{"formula": "Zn6S3SeTe2", "sg": "P3m1", "xc": "DFT (PBEsol)", "cell parameter a [Å]": 3.986, "cell parameter along the c axis [Å]": 19.66, "calculated density [g/cm^3]": 5.049, "average distance from each atom to its closest neighbor [Å]": 2.389, "minimum first-shell distance around Se [Å]": 2.424, "longest Se bond length in the first coordination shell [Å]": 2.446}